Calculated properties

According to WC, Ca2Zn2AsS2Cl (space group Imm2) (remark: doubtful: it relaxed to a cell whose proportions differ from the given one's by over 8%) has a cell volume per atom of 20.7 Å³ per atom.
According to DFT-PBEsol, Ba2CN2Cl2 (space group C2/m) has a bulk modulus K of 40 GPa.
At the HISS level, GeNb3C3Sn (space group Amm2) shows a computed band gap Eg of 0.00 eV.
According to BEEF-vdW, Cd3Be3S5Te (space group P3m1) has a formation energy from the elements of -0.62 eV per atom.